DFT results

LDA run on Ge2Si3 (C2/m), P substituting for Si (next to 4 Ge), 1 in 18 (remark: doubtful) finished: substitution energy = 0.34 eV
PBE+D3(BJ) run on VMoS₃Se (P3m1), Sb substitutional on Se, site fraction 1/4 finished: lattice constant a = 3.176 Å, lattice constant c = 11.91 Å, mean distance from the doped site to its 3 nearest neighbours = 2.812 Å, change in volume per atom = -0.357 %